1. tetragonal PbTiO3 (space group P4mm, no. 99), +2% [100] uniaxial strain: mBEEF energy relative to the unstrained cell 2.102 meV/atom, uniaxial stress, positive in tension 2.534 GPa
2. Lu3ScB8 (space group P6/mmm, no. 191), -1% equibiaxial strain in (11-20): MACE-MPA-0 (machine-learned potential) energy relative to the unstrained cell 3.342 meV/atom, mean in-plane stress, positive in tension -5.082 GPa
3. La2PtPdP2 (space group P-6m2, no. 187), +1% equibiaxial strain in (0001): PET-OMat-S (machine-learned potential) energy relative to the unstrained cell 2.681 meV/atom, mean in-plane stress, positive in tension 2.019 GPa
4. half-Heusler ZrRuTe, +1.6% [111] uniaxial strain: LDA energy relative to the unstrained cell 2.680 meV/atom, uniaxial stress, positive in tension 2.702 GPa
5. Si7C (space group Amm2, no. 38), [100], [001] shear strain component = +1.12%: Tersoff (force field) energy relative to the unstrained cell 0.507 meV/atom, shear stress 0.854 GPa
6. NbP2 (space group C2/m, no. 12), +2.4% [010] uniaxial strain: optB88-vdW energy relative to the unstrained cell 5.841 meV/atom, uniaxial stress, positive in tension 4.582 GPa
7. MgO, -1% [001] uniaxial strain: PET-OMAD-S (machine-learned potential) energy relative to the unstrained cell 0.755 meV/atom, uniaxial stress, positive in tension -2.639 GPa
8. half-Heusler TiIrAs (space group F-43m), -0.5% biaxial strain in the (001) plane: PBEsol energy relative to the unstrained cell 0.590 meV/atom, mean in-plane stress, positive in tension -1.070 GPa
9. Ge3Si (space group R3m, no. 160), +1% equibiaxial strain in (0001): PBEsol energy relative to the unstrained cell 2.415 meV/atom, mean in-plane stress, positive in tension 1.725 GPa
10. Li5AgCu4 (space group Cmmm, no. 65), -0.75% [100] uniaxial strain: MACE-MPA-0 (machine-learned potential) energy relative to the unstrained cell 0.093 meV/atom, uniaxial stress, positive in tension -0.274 GPa
11. SnC (space group P42/mnm, no. 136), uniaxially strained by +1% along [001], zero transverse strain: PBEsol energy relative to the unstrained cell 1.427 meV/atom, uniaxial stress, positive in tension 2.712 GPa
12. B5Bi2As2Sb (space group R3m, no. 160), +1% equibiaxial strain in (0001): r2SCAN+SOC energy relative to the unstrained cell 2.740 meV/atom, mean in-plane stress, positive in tension 2.490 GPa
13. Ge7Si3 (space group R3m, no. 160), +2.4% equibiaxial strain in (11-20): MACE-MPA-0 (machine-learned potential) energy relative to the unstrained cell 12.03 meV/atom, mean in-plane stress, positive in tension 3.444 GPa
14. HfSnS4 (space group P3m1, no. 156), +1.5% equibiaxial strain in (0001): r2SCAN+D3(BJ) energy relative to the unstrained cell 5.109 meV/atom, mean in-plane stress, positive in tension 2.432 GPa
15. rhombohedral Al4C3, +2% [11-20] uniaxial strain: PBEsol energy relative to the unstrained cell 3.765 meV/atom, uniaxial stress, positive in tension 5.330 GPa
16. Ga2Se2S (space group Cm, no. 8), -4.5% equibiaxial strain in (100): rVV10 energy relative to the unstrained cell 31.79 meV/atom, mean in-plane stress, positive in tension -3.857 GPa
17. BaAl2O4 (space group C2, no. 5), -3.6% [001] uniaxial strain: PET-OMat-S (machine-learned potential) energy relative to the unstrained cell 8.151 meV/atom, uniaxial stress, positive in tension -4.043 GPa
18. CuAuSn (space group I4/mmm, no. 139), +1.5% equibiaxial strain in (001), other strain components zero: PET-OMAD-S (machine-learned potential) energy relative to the unstrained cell 4.964 meV/atom, mean in-plane stress, positive in tension 2.821 GPa
19. GaScIn2N4 (space group Cm), +2% biaxial strain in the (100) plane: r2SCAN energy relative to the unstrained cell 12.25 meV/atom, mean in-plane stress, positive in tension 8.186 GPa
20. HgGaAlS3Se (space group P1, no. 1), -3% equibiaxial strain in (010): r2SCAN energy relative to the unstrained cell 11.05 meV/atom, mean in-plane stress, positive in tension -2.551 GPa
21. L12 CrNi3, uniaxially strained by +2% along [001], zero transverse strain: HSE06 (remark: doubtful) energy relative to the unstrained cell 4.326 meV/atom, uniaxial stress, positive in tension 2.756 GPa
22. In3GaSeS3 (space group Pm, no. 6), -1% equibiaxial strain in (001): PBEsol (remark: doubtful: it relaxed to a cell whose proportions differ from the given one's by over 8%) energy relative to the unstrained cell 0.917 meV/atom, mean in-plane stress, positive in tension -0.662 GPa
23. AlN (space group F-43m), +1.5% uniaxial strain along [001]: MS-B86bl energy relative to the unstrained cell 1.360 meV/atom, uniaxial stress, positive in tension 2.928 GPa
24. Ga3AlAsSb3 (space group Pmm2), +2.4% biaxial strain in the (100) plane, other dimensions held: r2SCAN energy relative to the unstrained cell 13.32 meV/atom, mean in-plane stress, positive in tension 3.085 GPa